Calculated properties

r2SCAN+rVV10 run on CsAtCl6 (R-3m) finished: hole mass (in the ab plane) = 1.4 m_e, hole mass (along c) = 4.9 m_e
r2SCAN meta-GGA run on CuCdGaS3 (Cm) finished: hole mass (along b) = 0.32 m_e, hole mass (at 2° from c) = 1.8 m_e, hole mass (at 2° from the normal to the bc plane) = 44 m_e
r2SCAN+U run on Sr2CrF8 (C2/m) finished: hole mass (along c) = 4.9 m_e
r2SCAN meta-GGA run on K2Ir(IO3)6 (R-3) finished: hole mass (in the ab plane) = 14 m_e, hole mass (along c) = 16 m_e
r2SCAN+rVV10 run on CsRbThCl6 (P-31c) finished: hole mass (in the ab plane) = 14 m_e, hole mass (along c) = 4.6 m_e
r2SCAN+rVV10 run on K5NaBr6 (C2/m) finished: hole mass (at 2° from [101]) = 2.9 m_e, hole mass (along b) = 3.2 m_e, hole mass (at 2° from [10−1]) = 3.2 m_e
r2SCAN meta-GGA run on KMoO2(PO4) (Fddd) finished: hole mass (along c) = 5.6 m_e, hole mass (along a) = 7.8 m_e, hole mass (along b) = 10 m_e
r2SCAN meta-GGA run on Li2MnS3 (C2/m) finished: hole mass (along b) = 0.76 m_e, hole mass (at 6° from the normal to the bc plane) = 0.79 m_e, hole mass (at 6° from c) = 1.4 m_e
r2SCAN meta-GGA run on K3Hg2ZnF9 (P-3m1) finished: hole mass (in the ab plane) = 1.0 m_e, hole mass (along c) = 1.0 m_e
r2SCAN meta-GGA run on Ca2ScSbO6 (C2/m) finished: hole mass (along c) = 1.5 m_e, hole mass (along b) = 1.6 m_e, hole mass (normal to the bc plane) = 10 m_e
r2SCAN meta-GGA run on ordered Na1.5Li0.5NpO3 (P-1) finished: hole mass (at 17° from the normal to the ab plane) = 10 m_e
r2SCAN+rVV10 run on Ba3In2Te6 (C2/c) finished: hole mass (at 21° from c) = 0.81 m_e, hole mass (along b) = 1.5 m_e, hole mass (at 21° from the normal to the bc plane) = 1.9 m_e
r2SCAN meta-GGA run on NaCO2Cl (C2/m) finished: hole mass (along b) = 1.6 m_e, hole mass (along a) = 1.6 m_e
r2SCAN meta-GGA run on Dion–Jacobson layered perovskite RbLaNb2O7 (P4/mmm) finished: hole mass (in the ab plane) = 2.0 m_e
r2SCAN meta-GGA run on Sr4Hf3ZrO12 (P-1) finished: hole mass (at 12° from a) = 3.5 m_e, hole mass (at 6° from c) = 4.2 m_e, hole mass (at 12° from the normal to the ac plane) = 4.5 m_e
r2SCAN+rVV10 run on Rb3AcPu2S6 (C2/m) finished: hole mass (at 2° from a) = 4.9 m_e, hole mass (along b) = 15 m_e
r2SCAN+U run on NiSbAsO6 (P-31c) finished: hole mass (in the ab plane) = 7.7 m_e, hole mass (along c) = 1.5 m_e
r2SCAN meta-GGA run on AgPdIrF6 (P4_2nm) finished: hole mass (in the ab plane) = 12 m_e, hole mass (along c) = 6.2 m_e
r2SCAN+rVV10 run on Sr4RhBr5 (C2/m) finished: hole mass (along b) = 0.30 m_e, hole mass (along c) = 11 m_e
r2SCAN+rVV10 run on Gd2SiBr2 (P-3m1) finished: hole mass (in the ab plane) = 0.99 m_e, hole mass (along c) = 25 m_e
r2SCAN+rVV10 run on Os2NBr8 (C2/m) finished: hole mass (along b) = 0.49 m_e, hole mass (at 12° from the normal to the ab plane) = 3.0 m_e, hole mass (at 12° from a) = 13 m_e
r2SCAN+rVV10 run on Cs2ThBr4F2 (C2/m) finished: hole mass (at 21° from [101]) = 0.87 m_e, hole mass (at 17° from [10−1]) = 6.2 m_e, hole mass (along b) = 7.5 m_e
r2SCAN+rVV10 run on EuInBr3 (Cmcm) finished: hole mass (along a) = 16 m_e, hole mass (along c) = 27 m_e
r2SCAN meta-GGA run on Cs2AgPu3O12 (R-3m) finished: hole mass (in the ab plane) = 18 m_e, hole mass (along c) = 5.0 m_e
r2SCAN+rVV10 run on ordered Na0.6Li0.4Br0.6Cl0.4 (I4/mmm) finished: hole mass (in the ab plane) = 1.9 m_e
r2SCAN+U+rVV10 run on TlMnSnCl5 (C2/c) finished: hole mass (at 5° from c) = 0.84 m_e, hole mass (along b) = 5.1 m_e, hole mass (at 5° from the normal to the bc plane) = 14 m_e
r2SCAN+rVV10 run on Rb3AlS3 (C2/m) finished: hole mass (at 3° from the normal to the bc plane) = 5.8 m_e, hole mass (along b) = 6.0 m_e, hole mass (at 3° from c) = 10 m_e
r2SCAN+rVV10 run on Rb2Tb2NpS6 (C2/m) finished: hole mass (along b) = 3.0 m_e, hole mass (along a) = 8.2 m_e
r2SCAN+rVV10 run on BaInAsO (Pmc2_1) finished: hole mass (along c) = 0.22 m_e, hole mass (along a) = 1.8 m_e, hole mass (along b) = 4.1 m_e
r2SCAN+U run on NaMnPdO4 (Imma) finished: hole mass (along c) = 2.1 m_e, hole mass (along b) = 2.9 m_e, hole mass (along a) = 3.1 m_e
r2SCAN+rVV10 run on KTlBeCl4 (P2_1/m) finished: hole mass (along b) = 1.0 m_e, hole mass (at 14° from the normal to the ab plane) = 1.2 m_e, hole mass (at 14° from a) = 7.3 m_e
r2SCAN meta-GGA run on aragonite-type PbCO3 finished: hole mass (along c) = 1.2 m_e, hole mass (along b) = 1.7 m_e, hole mass (along a) = 4.7 m_e